ordered Zr0.5Ti0.5O2 (space group Pmc21), neutral oxygen vacancy (next to 2 Zr), 24-site supercell; DFT-PBEsol; avg. 1NN radial relaxation around the defect (+ outward, − inward): -0.119 Å; maximum host-atom displacement: 0.509 Å
Ba2YCu3O8 (space group P4/mmm), neutral O vacancy (site 3 of 3), 28-atom cell; DFT (r2SCAN); avg. 1NN radial relaxation around the defect (+ outward, − inward): 0.059 Å; maximum host-atom displacement: 0.157 Å
ordered Si2.5Ge0.5C2 (space group Cm), neutral germanium antisite on the carbon site (site 3 of 4), 30-site supercell; DFT-PBEsol; avg. 1NN radial relaxation around the defect (+ outward, − inward): 0.309 Å; maximum host-atom displacement: 0.349 Å
FeCoNi6 (space group P4/mmm), neutral cobalt antisite on the nickel site (next to 4 Fe and 8 Ni), 32-site supercell; DFT-PBEsol; avg. 1NN radial relaxation around the defect (+ outward, − inward): -0.004 Å; maximum host-atom displacement: 0.012 Å
GaAlNAs (space group R3m), neutral N vacancy, 28-atom cell; DFT-PBEsol; avg. 1NN radial relaxation around the defect (+ outward, − inward): -0.159 Å; maximum host-atom displacement: 1.600 Å
PtNi2 (space group Immm), neutral platinum vacancy, 27-site supercell; DFT-PBEsol; avg. 1NN radial relaxation around the defect (+ outward, − inward): -0.062 Å; maximum host-atom displacement: 0.080 Å
ordered Hf0.5Zr0.5C (space group R-3m), neutral hafnium vacancy, 28-site supercell; DFT-PBEsol; avg. 1NN radial relaxation around the defect (+ outward, − inward): 0.117 Å; maximum host-atom displacement: 0.118 Å
Ga8Te3Se3S2 (space group P3m1), neutral tellurium vacancy (site 1 of 3), 48-site supercell; PBE+D3(BJ); avg. 1NN radial relaxation around the defect (+ outward, − inward): -0.547 Å; maximum host-atom displacement: 0.557 Å
M'-type YTaO4, neutral yttrium antisite on the tantalum site, 24-site supercell; DFT-PBE; avg. 1NN radial relaxation around the defect (+ outward, − inward): 0.200 Å; maximum host-atom displacement: 0.368 Å
IrAgCuAl9 (space group P4mm), neutral Ir-on-Al antisite (next to 4 Ag and 8 Al), 24-atom cell; DFT-PBEsol; avg. 1NN radial relaxation around the defect (+ outward, − inward): -0.065 Å; maximum host-atom displacement: 0.194 Å
Cd4S2SeTe (space group R3m), neutral Se-on-S antisite (site 2 of 2), 32-atom cell; DFT-PBEsol; avg. 1NN radial relaxation around the defect (+ outward, − inward): 0.079 Å; maximum host-atom displacement: 0.112 Å
ordered Sn0.25Ge0.125Si0.625 (space group Cm), neutral tin vacancy (next to 1 Ge, 2 Si and 1 Sn), 32-site supercell; DFT-PBE; avg. 1NN radial relaxation around the defect (+ outward, − inward): -0.502 Å; maximum host-atom displacement: 1.198 Å
ordered Na0.5Li0.5Pt2 (space group F-43m), neutral sodium vacancy, 24-site supercell; DFT-PBE; avg. 1NN radial relaxation around the defect (+ outward, − inward): -0.107 Å; maximum host-atom displacement: 0.400 Å
MgZn2O3 (space group Pmm2), neutral zinc vacancy (site 1 of 3), 24-site supercell; DFT (r2SCAN); avg. 1NN radial relaxation around the defect (+ outward, − inward): 0.237 Å; maximum host-atom displacement: 0.284 Å
Ga2AlAsSb2 (space group P3m1), neutral antimony vacancy (next to 3 Al and 1 Ga), 24-site supercell; DFT (r2SCAN); avg. 1NN radial relaxation around the defect (+ outward, − inward): -0.177 Å; maximum host-atom displacement: 0.696 Å
ordered In0.5Ga0.5N (space group P3m1), neutral indium vacancy, 36-site supercell; DFT-PBEsol; avg. 1NN radial relaxation around the defect (+ outward, − inward): 0.059 Å; maximum host-atom displacement: 0.196 Å